DFT results

NiFe$_{3}$Zr$_{2}$ (R-3m), neutral Fe-on-Zr antisite, 24-atom supercell by GGA-PBEsol (remark: not the ground state) => near-Fermi-level density of states (DOS, window half-width ≈ 0.4 eV) 1.127 states/eV per atom, spin polarization near the Fermi level -22.56 %, largest local spin magnetic moment μ$_{spin}$ 2.512 Bohr magnetons